borosilicate glass with a 4:15 molar ratio of boron to silicon (model composition Si30B8O72), reaction Si-O + HCl → Si-Cl + H-O of one molecule with one Si-O bond, for the bond with the lowest-energy transition state found by rev-vdW-DF2 on r2SCAN+rVV10 geometries (remark: barely checked against measurements; the glass is a bond-switching model; probably about 0.2 eV too low, to judge by coupled cluster on molecules) -> E_a (from the molecule's lowest state next to the bond) 0.96 eV
hydroxylated m-ZrO2(-111) slab carrying 4.5 bridging OH groups per square nanometre, reaction O-H* + Zr(NEt2)4 → O-Zr(NEt2)3* + HNEt2 (first ligand exchange), periodic cell with a 1.33 nm² cross section by rev-vdW-DF2//r2SCAN+rVV10 (remark: r2SCAN+rVV10 missed its lab check on barriers; a barrierless path may exist) -> energy barrier relative to the adsorbed reactants 0.18 eV, ΔE‡ relative to separated reactants -1.50 eV, reverse activation energy relative to the adsorbed products 0.83 eV
hydroxylated (101) surface of α-cristobalite SiO2, 4.9 OH nm⁻², all single silanols, reaction O-Sb(OEt)2* + Te(SiMe3)2 → O-Sb(OEt)(Te(SiMe3))* + SiMe3(OEt) (ligand swap with a co-reactant; following O-H* + Sb(OEt)3 → O-Sb(OEt)2* + EtOH; the grafted Sb is bonded to one O of the surface), 1.63 nm² slab cell by rev-vdW-DF2//r2SCAN+rVV10 (remark: not checked against measurements) -> activation barrier relative to the adsorbed state 0.88 eV, apparent activation energy (TS relative to the separated reactants) 0.14 eV, reverse activation energy from the adsorbed products 0.80 eV
bare Si(111), with adatoms and rest atoms (2×2), etch step CF4(g) → CF3 (on 1 Si) + F (on 1 Si), with the surface's Si-Si parted (CF4 breaking its C-F bond), 1.54 nm² cell by RPBE//r2SCAN+rVV10 (remark: not checked against measurements; a spin crossing wasn't calculated) -> activation barrier relative to the adsorbed state 1.56 eV, energy of the transition state relative to the isolated reactants 1.69 eV, activation energy of the reverse reaction 3.10 eV, overall barrier (largest rise from any state to a later one) 1.69 eV
Al2SiO5 glass, reaction Al-O + NH3 → Al-NH2 + H-O of one molecule with one Al-O bond, at one 1.72 Å bond selected for low transition-state and product energies, attacked Al coordinated by 4 O, leaving O by 2 Al, Al–O–Al angle 169° by rev-vdW-DF2 on r2SCAN+rVV10 geometries (remark: barely checked against measurements; a learned potential made the glass; other bonds change too; probably about 0.2 eV too low, to judge by coupled cluster on molecules; the search is unsure in glasses with a metal; includes the molecule's move from another atom, where it may react more easily; the attacked bond doesn't fully break) -> E_a (from the molecule's lowest state next to the bond) 1.40 eV
hydrogen-passivated (2×1) reconstruction of the germanium (001) surface, outside the reaction site, reaction F* + H* → HF(g) (recombinative desorption) at the two atoms of one dimer (Ge-F and Sn-H), 2.56 nm² slab cell by HSE06-D3(BJ)//r2SCAN+rVV10 (remark: r2SCAN+rVV10 missed its lab check on barriers) -> activation energy 1.76 eV, reverse activation energy from the adsorbed products 0.75 eV
NH2/NH-terminated β-Si3N4(0001) (6.0 and 6.0 nm⁻², respectively), reaction N-H* + SiH3(NEt2) → N-SiH3* + HNEt2 (first ligand exchange), periodic cell with a 1.50 nm² cross section by r2SCAN+rVV10 (remark: this method missed its lab check on barriers) -> energy barrier relative to the adsorbed reactants 1.24 eV, ΔE‡ relative to separated reactants 0.70 eV, reverse activation energy relative to the adsorbed products 1.38 eV, overall activation energy (maximum energy increase from any state to any later state, including desorption) 1.24 eV
bare p(2×2) reconstruction of Ge(100), dimers buckled, reaction H2 → H* + H* (dissociative adsorption), 1.28 nm² slab cell by r2SCAN+rVV10 (remark: this method missed its lab check on barriers) -> activation barrier relative to the adsorbed state 0.58 eV, apparent activation energy (TS relative to the separated reactants) 0.51 eV, activation energy of the reverse reaction 1.54 eV, overall energy barrier (largest rise from any state to a later one) 0.58 eV
bare tetragonal SrTiO3(001), SrO-ended, etch step CF4(g) → CF3 (on 1 O and 1 Sr) + F (on 4 Sr and 1 Ti), with the surface's Ti-O, Sr-O and Sr-O parted (CF4 breaking its C-F bond), 1.21 nm² cell by HSE06-D3(BJ)//r2SCAN+rVV10 (remark: not checked against measurements) -> activation barrier relative to the adsorbed state 1.80 eV, energy of the transition state relative to the isolated reactants 1.53 eV, activation energy of the reverse reaction 4.77 eV, overall barrier (largest rise from any state to a later one) 1.80 eV
fluorinated α-Al2O3(0001), with 15.3 F per nm², ligand transfer F* + SiFCl3 → Cl* + SiF2Cl2, which hands Cl to a top Al atom (originally bonded to 3 O and 3 F), 1.37 nm² cell by HSE06-D3(BJ)//r2SCAN+rVV10 (remark: r2SCAN+rVV10 missed its lab check on barriers; a surface atom is also pulled from its site) -> activation barrier relative to the adsorbed state 3.24 eV, energy of the transition state relative to the isolated reactants 2.85 eV, reverse activation energy from the adsorbed products 1.04 eV, overall energy barrier, desorption included (largest energy rise from any state to any later state) 3.24 eV
bare InAs(110), reaction Si2H6(g) → SiH3* + SiH3* (dissociative adsorption; SiH3 goes to the In atom and SiH3 to the As atom) at two bonded surface atoms (bare In and bare As), 1.57 nm² slab cell by r2SCAN+rVV10 (remark: this method missed its lab check on barriers) -> activation barrier relative to the adsorbed state 1.47 eV, apparent activation energy (TS relative to the separated reactants) 0.89 eV, activation energy of the reverse reaction 1.80 eV, overall energy barrier (largest rise from any state to a later one) 1.47 eV
hydroxylated anatase TiO2(001) with 4.7×10¹⁴ cm⁻² terminal OH groups, reaction O-H* + O-Ti(NEt2)3* → (O)2Ti(NEt2)2* + HNEt2 (later ligand exchange; following O-H* + Ti(NEt2)4 → O-Ti(NEt2)3* + HNEt2; the grafted Ti is bonded to one O of the surface), 1.28 nm² slab cell by r2SCAN+rVV10 (remark: this method missed its lab check on barriers; may be largely strain; the forward barrier counts from a state in which a bond has already changed) -> ΔE‡ (from an intermediate) 0.19 eV, backward barrier from an intermediate 0.38 eV, overall activation energy, largest rise from any state to a later one, with desorption included 0.38 eV
Si0.5Ge0.5(100)-(2×1), with one H on each dimer atom, etch step (*GeH)(*Si)2SiH + H(g) → (*GeH)(*Si)SiH2 + *Si• (H• breaking the Si-Si back bond), at a site with one Si that starts bonded to H at 1.49, Si at 2.35, Si at 2.36 and Ge at 2.46 Å, whose 2.36 Å bond breaks, 1.22 nm² cell by r2SCAN+rVV10 (remark: this method missed its lab check on barriers; for an etchant aimed at that atom, though a free one may go elsewhere; no saddle was found; one random arrangement of the alloy; semilocal DFT tends to lower or remove radicals' barriers) -> activation energy E_a referenced to the path's starting point 0.00 eV
α-AlF3(01-12) at its sixfold site, ligand transfer F* + SOCl2 → Cl* + SOFCl, which hands Cl to a top Al atom (originally bonded to 6 F), 1.92 nm² cell by rev-vdW-DF2//r2SCAN+rVV10 (remark: r2SCAN+rVV10 missed its lab check on barriers; a lower path may exist; the saddle may be that of another motion) -> activation barrier relative to the adsorbed state 0.97 eV, energy of the transition state relative to the isolated reactants -0.30 eV, reverse activation energy from the adsorbed products 0.30 eV, overall energy barrier, desorption included (largest energy rise from any state to any later state) 1.62 eV
bare InN(10-10), reaction N2H4(g) → NH2* + NH2* (dissociative adsorption; NH2 goes to the N atom and NH2 to the In atom) at two top atoms that face each other across a trough (bare In and bare N), 1.61 nm² slab cell by r2SCAN+rVV10 (remark: this method missed its lab check on barriers; a barrierless path may exist) -> activation barrier relative to the adsorbed state 2.00 eV, apparent activation energy (TS relative to the separated reactants) 0.08 eV, activation energy of the reverse reaction 2.08 eV
HfSiO4 glass, reaction Si-O + NH3 → Si-NH2 + H-O of one molecule with one Si-O bond, one scissile bond (1.59 Å, chosen for a low TS), attacked Si center bound to 4 O, leaving-group O to 1 Si and 1 Hf at 117° to the scissile bond by r2SCAN+rVV10 (remark: barely checked against measurements; a learned potential made the glass; other bonds change too; probably about 0.2 eV too low, to judge by coupled cluster on molecules; the search is unsure in glasses with a metal; includes the molecule's move from another atom, where it may react more easily; the attacked bond doesn't fully break) -> E_a (from the molecule's lowest state next to the bond) 1.67 eV
diamond(100)-(2×1), with one H on each dimer atom, etch step (*C)2(*CH)CH + CF3(g) → (*C)2(*CH)C• + CHF3(g) (CF3• taking H), 1.01 nm² cell by HSE06-D3(BJ)//r2SCAN+rVV10 (remark: this method missed its lab check on barriers; semilocal DFT tends to lower or remove radicals' barriers) -> activation barrier relative to the adsorbed reactants 0.32 eV, E(TS) − E(separated reactants) 0.18 eV, reverse activation energy relative to the adsorbed products 0.51 eV, overall activation energy (maximum energy rise from any state to any later state, desorption included) 0.32 eV
GaAs(110) clean surface, reaction SiH3(NiPr2) → SiH3* + NiPr2* (dissociative adsorption), 1.35 nm² slab cell by r2SCAN+rVV10 (remark: this method missed its lab check on barriers; a higher saddle may lie on the way) -> activation barrier relative to the adsorbed state 1.36 eV, apparent activation energy (TS relative to the separated reactants) 0.54 eV, activation energy of the reverse reaction 0.93 eV, overall energy barrier (largest rise from any state to a later one) 1.36 eV
CaMgSi2O6 glass, reaction Mg-O + NH3 → Mg-NH2 + H-O of one molecule with one Mg-O bond, at one 2.19 Å bond picked as typical, with the attacked Mg bonded to 6 O, and the leaving O to 1 Si, 2 Mg and 1 Ca at angles of 93°, 113° and 138° to the bond by r2SCAN+rVV10 (remark: barely checked against measurements; a learned potential made the glass; other bonds change too; probably about 0.2 eV too low, to judge by coupled cluster on molecules; the search is unsure in glasses with a metal; includes the molecule's move from another atom, where it may react more easily) -> E_a (from the molecule's lowest state next to the bond) 1.92 eV
bare TiN(100), reaction WF5* → WF4* + F* (further dissociation; following WF6 → WF5* + F*; the grafted W is bonded to one N of the surface), 1.16 nm² cell by RPBE//r2SCAN+rVV10 (remark: not checked against measurements; its electronic state is in doubt) -> activation energy 1.29 eV, activation energy of the reverse reaction 0.88 eV
hydroxylated monoclinic-phase HfO2 (-111), OH site density 2.3 per nm² terminal plus 2.3 per nm² bridging, reaction O-H* + SiMe3(NHSiMe3) → O-SiMe3* + SiMe3(NH2) (first ligand exchange), 1.31 nm² slab cell by r2SCAN+rVV10 (remark: this method missed its lab check on barriers; a higher saddle may lie on the way; a more strongly bound state lies off this path; other bonds change too; the barrier may be largely the molecule's release from another site) -> activation barrier relative to the adsorbed state 0.73 eV
β-ZrF4(100), ligand transfer F* + AlCl(CH3)2 → CH3* + AlFCl(CH3), which hands CH3 to a top Zr atom (originally bonded to 6 F; already with 1 CH3 in place of as many F), 1.54 nm² cell by HSE06-D3(BJ)//r2SCAN+rVV10 (remark: r2SCAN+rVV10 missed its lab check on barriers; a barrierless path may exist; a higher saddle may lie on the way; a lower path may exist; the barrier may be largely the molecule's release from another site) -> activation barrier relative to the adsorbed state 1.25 eV, energy of the transition state relative to the isolated reactants -0.44 eV, reverse activation energy from the adsorbed products 0.18 eV
amorphous InGaZnO4 surface with an OH density of 6.9 nm⁻², reaction O-BCl2* + H2O → O-BCl(OH)* + HCl (co-reactant's ligand exchange; following O-H* + BCl3 → O-BCl2* + HCl; the grafted B is bonded to one O and one OH of the surface), 1.16 nm² slab cell by HSE06-D3(BJ)//r2SCAN+rVV10 (remark: r2SCAN+rVV10 missed its lab check on barriers; one patch of a glass that a learned potential made; the barrier may be largely the molecule's release from another site; the saddle covers only part of the step; the saddle may be that of another motion; the starting surface has a lower form) -> highest minimum-to-saddle barrier 0.59 eV, apparent activation energy (TS relative to the separated reactants) -0.40 eV
otherwise clean AlN(10-10), reaction OH* → O* + H* (decomposition of an adsorbed fragment; the group's H moves to a surface N atom that is three or more bonds from its site, and its O atom bonds to a surface Al atom that is two bonds from its site) at two bonded surface atoms (Al-OH and N-H), periodic cell with a 1.23 nm² cross section by HSE06-D3(BJ)//r2SCAN+rVV10 (remark: r2SCAN+rVV10 missed its lab check on barriers) -> activation energy 1.37 eV, activation barrier for the reverse reaction 1.15 eV